Crystal & Case & Method & Length of the new C-H bond in the product [Å] \\
\hline
α-cristobalite SiO2(101) with 4.9 single silanols per nm² & etch step (*CH2)Si(CH3)3 + HCl(g) → *CH3 + SiCl(CH3)3(g) (HCl breaking the last Si-C back bond), 1.63 nm² cell & r²SCAN+rVV10 & 1.09 \\